DFT results

According to DFT-r2SCAN, BWO (#41) (at 8 GPa) (remark: doubtful: two programs disagree under PBEsol) has a min. W–1NN distance of 1.798 angstrom.